Calculations on cesium silver strontium bromide (Cs$_{2}$Ag$_{2}$SrBr$_{6}$) (No. 12) with r²SCAN+rVV10 yield an E$_{f}$ of -1.52 eV atom⁻¹.

With r2SCAN, we obtain for SmOsSi3 (I4mm) a Fermi-level density of states g(E$_{F}$) in the presence of SOC of 0.37 per eV per atom.

With r²SCAN+rVV10, we obtain for cesium rubidium thallium bromide (Cs$_{2}$RbTl$_{2}$Br$_{7}$) (No. 139) a D(E$_{F}$) of 0.19 per eV per atom.

With r²SCAN+rVV10, we obtain for alpha-ZrI2 (P21/m) a hole effective mass m$_{h}$* at 13° from [100] of 0.75 m_0, a m* of holes at 13° from the normal to (001) of 0.89 m_0 and a m$_{h}$* along b of 1.1 m_0.